* bilayer of GaSe-type Ga2SSe (S-Ga-Ga-Se from the bottom) on PtSe2 in AbC BccB stacking, stacking listed bottom to top, anions in uppercase, layers strained to a common in-plane lattice constant: rev-vdW-DF2 (remark: not checked against measurements; sensitive to the choice of valence shells) energy relative to AbC AbbA stacking 9.68 meV per unit cell, van der Waals gap (distance between facing atomic planes) 3.123 Å
* parallel bilayer of GaSe-type AlSe on SnS2 in AbC CaaC stacking, stacking listed bottom to top, anions in uppercase, layers strained to a common in-plane lattice constant: rev-vdW-DF2 (remark: not checked against measurements; sensitive to the choice of valence shells) energy relative to AbC AbbA stacking 76.47 meV per unit cell, van der Waals gap (distance between facing atomic planes) 3.762 Å